Simulation summary

Task: estimate the PBEsol result for WVSn2S8 [C2/m].
Answer: lattice constant a 12.28 Å, lattice constant b 7.589 Å, lattice constant c 6.535 Å, density 4.649 g/cm³, mean distance to the nearest neighbour 2.396 Å and β of the conventional cell 121.3 °